First-principles data

DFT (PBEsol) run on RuNaF₆ (P312) finished: lowest optical phonon at the zone centre (negative if imaginary) = 66.49 cm⁻¹
DFT (PBEsol) run on SnCoLi₂O₄ (P2/m) finished: highest zone-centre vibration of the computed cell = 554.8 cm⁻¹, largest spin moment on one atom = 2.524 μB